Computed values

compound	space group	theory	atomic volume [Å³/atom]
Hf₃Ti₃NiSb₂	P6̄2m	r²SCAN	19.0
MgCo₄As₂	P4₂/mnm	r²SCAN	13.3
Ce₆C₂NCl₃	C2/m	r²SCAN	21.5
Sr₂AcRuO₆	P2₁/c	r²SCAN	15.2